Task: estimate the PBEsol on r2SCAN geometries result for Si on Ti's site (0.5 Å outside the electrode's outer plane; nearest its centre are Si at 0.0 Å, O at 1.7 Å and N at 1.8 Å) in a stack of TiN(001)/HfO2(010)/TiN(001) heterostructure with HfO2 in the monoclinic phase (remark: atoms' shifts narrowly missed their lab check; one small model of the interface; the stack has a lower, rebuilt form).
Answer: initial-state Hf 4f binding-energy shift caused by the defect (one atom 3.3 Å from the defect's centre) 0.24 eV and initial-state Hf 4f binding-energy shift caused by the defect (one atom 3.4 Å from the defect's centre) 0.12 eV

Q: What does harmonic transition-state theory on optB88-vdW//rev-vdW-DF2 give for HfCl4* + SiCl3* → HfCl3* + SiCl4* on Si-terminated HfSi(210), indexed in the b < c < a setting (remark: the same calculation in rev-vdW-DF2 missed its lab check on barriers; further bonds break past the saddle)?
A: The log10 of the forward rate constant in s⁻¹ (200 °C, per site at unit coverages) is -10.8, the log10 of the forward rate constant in s⁻¹ (300 °C, per site at unit coverages) is -6.4, the log10 of the forward rate constant in s⁻¹ (400 °C, per site at unit coverages) is -3.3 and the log10 of the backward rate constant in s⁻¹ (300 °C, per site at unit coverages) is 13.1.

Task: estimate the ωB97M-V//r2SCAN+rVV10 with a CCSD(T) cluster correction result for the etch step (*O)SiF3 + HF(g) + H2O(g) → *OH + H2O(g) + SiF4(g) (HF breaking the last Si-O back bond, with H2O as the proton's relay; once the site has reacted with 1 HF) on silanol-terminated alpha-quartz SiO2 (0001) surface, 9.7 OH nm⁻², all geminal (simulation cell with a 1.44 nm² cross-section parallel to the surface) (remark: r2SCAN+rVV10 missed its lab check on barriers; a higher saddle may lie on the way).
Answer: activation barrier (from the adsorbed state) 1.14 eV and transition-state energy (relative to the separated reactants) 0.15 eV

Task: estimate the DD-PBE0 on HSE06 geometries result for substitutional Hg on the Al site (Hg_{Al}) in α-Al2O3 (charge +1, spin 1, about C3 symmetry, nucleus: Hg with 6 O at 2.06 to 2.17 Å, part of the defect and with the most spin).
Answer: net spin on the atom (in its Voronoi cell) 0.428 electrons